Simulation summary

bare a-InGaZnO4 surface, surface Ga atom (bonded to 4 O, and to O of the adsorbate; 1.6 Å below the adsorbate-free surface's top heavy atom) beside reacted H2O (split into OH (on Ga and In) and H (on O)), coverage 0.86 per nm² by PBEsol ΔSCF on r2SCAN+rVV10 geometries (remark: its lab check passed, but had no case like this; one small patch, and a learned potential made the glass; other products may be lower) -> Ga 2p3/2 binding energy shift relative to the substrate peak 0.99 eV